First-principles data

monoclinic La4SiPBr2 (space group P2/m) | r²SCAN+rVV10 | Si-site Vzz: 0.97 ×10²¹ V/m² | η of the EFG at Si: 0.07 | P-site Vzz: 1.32 ×10²¹ V/m² | η of the EFG at P: 0.24
Ce2UTaN6 (space group P21/c) | r2SCAN | Ta-site Vzz: 10.5 ×10²¹ V/m² | η of the EFG at Ta: 0.99 | magnitude of e²qQ/h at the Ta site: 808 MHz | frequency of the uppermost Ta NQR line: 155 MHz
monoclinic Na2MnHf2Se6 (space group C2/m) | r²SCAN+rVV10 | Na-site Vzz: -0.21 ×10²¹ V/m² | η of the EFG at Na: 0.32 | magnitude of e²qQ/h at the Na site: 0.533 MHz | frequency of the uppermost Na NQR line: 0.271 MHz | Mn-site Vzz: -0.76 ×10²¹ V/m² | η of the EFG at Mn: 0.23
monoclinic AcCo2O6 (space group C2/m) | r²SCAN+U | Co-site Vzz: -13.9 ×10²¹ V/m² | η of the EFG at Co: 0.37 | magnitude of e²qQ/h at the Co site: 141 MHz | frequency of the uppermost Co NQR line: 29.8 MHz | Ac-site Vzz: -25.9 ×10²¹ V/m² | η of the EFG at Ac: 0.03
NH4Cu(HSeO3)2Cl (space group Pnma) | r²SCAN+U | N-site Vzz: 0.43 ×10²¹ V/m² | η of the EFG at N: 0.95 | magnitude of e²qQ/h at the N site: 0.210 MHz | frequency of the uppermost N NQR line: 0.208 MHz | Cu-site Vzz: -13.5 ×10²¹ V/m² | η of the EFG at Cu: 0.02
hexagonal Zr3RhPd2Al3 (space group P-62m) | r2SCAN | Zr-site Vzz: 1.92 ×10²¹ V/m² | η of the EFG at Zr: 0.39 | magnitude of e²qQ/h at the Zr site: 8.17 MHz | frequency of the uppermost Zr NQR line: 2.38 MHz | Rh-site Vzz: 4.60 ×10²¹ V/m² | η of the EFG at Rh: 0.00
tetragonal Mg2RhPt9 (space group P4/mmm) | r2SCAN | Mg-site Vzz: -0.07 ×10²¹ V/m² | η of the EFG at Mg: 0.00 | magnitude of e²qQ/h at the Mg site: 0.349 MHz | frequency of the uppermost Mg NQR line: 0.105 MHz | Rh-site Vzz: 1.62 ×10²¹ V/m² | η of the EFG at Rh: 0.00
orthorhombic MnInSn2Se5 (space group Cmc2_1) | r²SCAN+rVV10 | Mn-site Vzz: 1.17 ×10²¹ V/m² | η of the EFG at Mn: 0.43 | magnitude of e²qQ/h at the Mn site: 9.35 MHz | frequency of the uppermost Mn NQR line: 2.71 MHz | In-site Vzz: -3.86 ×10²¹ V/m² | η of the EFG at In: 0.19
Ca5CuO6 (space group C2/m) | r²SCAN+U | Cu-site Vzz: 20.3 ×10²¹ V/m² | η of the EFG at Cu: 0.04 | magnitude of e²qQ/h at the Cu site: 108 MHz | frequency of the uppermost Cu NQR line: 53.9 MHz
hexagonal Na5AgAs2 (space group P6_3/mmc) | r²SCAN+rVV10 | Ag-site Vzz: -24.1 ×10²¹ V/m² | η of the EFG at Ag: 0.00 | As-site Vzz: 5.45 ×10²¹ V/m² | η of the EFG at As: 0.00 | magnitude of e²qQ/h at the As site: 41.0 MHz | frequency of the uppermost As NQR line: 20.5 MHz
rhombohedral YIrAl4Ge2 (space group R-3m) | r2SCAN | Y-site Vzz: 1.30 ×10²¹ V/m² | η of the EFG at Y: 0.00 | Ge-site Vzz: -1.45 ×10²¹ V/m² | η of the EFG at Ge: 0.00 | magnitude of e²qQ/h at the Ge site: 6.86 MHz | frequency of the uppermost Ge NQR line: 1.14 MHz
SrTl3 (space group Pm-3m) | r2SCAN | Sr-site Vzz: 0.00 ×10²¹ V/m² | Tl-site Vzz: 16.2 ×10²¹ V/m² | η of the EFG at Tl: 0.00
orthorhombic Ti4ZnBi (space group Cmmm) | r2SCAN | Zn-site Vzz: -6.39 ×10²¹ V/m² | η of the EFG at Zn: 0.27 | magnitude of e²qQ/h at the Zn site: 18.8 MHz | frequency of the uppermost Zn NQR line: 5.57 MHz | Bi-site Vzz: -4.87 ×10²¹ V/m² | η of the EFG at Bi: 0.87
orthorhombic Fe2NiRh (space group Cmmm) | r2SCAN | Fe-site Vzz: -2.54 ×10²¹ V/m² | η of the EFG at Fe: 0.67 | Ni-site Vzz: 4.46 ×10²¹ V/m² | η of the EFG at Ni: 0.71 | magnitude of e²qQ/h at the Ni site: 17.5 MHz | frequency of the uppermost Ni NQR line: 9.45 MHz
orthorhombic La4AlSbN (space group Cmcm) | r²SCAN+rVV10 | Al-site Vzz: -0.17 ×10²¹ V/m² | η of the EFG at Al: 0.24 | magnitude of e²qQ/h at the Al site: 0.598 MHz | frequency of the uppermost Al NQR line: 0.178 MHz | Sb-site Vzz: -8.04 ×10²¹ V/m² | η of the EFG at Sb: 0.37
monoclinic Rb3NiO3 (space group C2/m) | r²SCAN+U | Ni-site Vzz: -5.77 ×10²¹ V/m² | η of the EFG at Ni: 0.36 | magnitude of e²qQ/h at the Ni site: 22.6 MHz | frequency of the uppermost Ni NQR line: 11.5 MHz